K$_6$S$_2$HCl (space group C2, monoclinic) by PET-OMat-S (machine-learned potential) -> lowest optical phonon at the zone centre (negative if imaginary) -56.65 cm⁻¹